Neutral Al_Ir in orthorhombic IrCuAl2 (Cmme) (32 atoms per supercell, pure elements as reference) was studied in DFT-r2SCAN, where its formation enthalpy equals 4.5 eV. A neutral Ge interstitial in SnGe13 (Imm2) (28-atom cell, Sn-rich) was studied in MACE-MPA-0 (machine-learned potential), where its formation enthalpy equals 2.4 eV.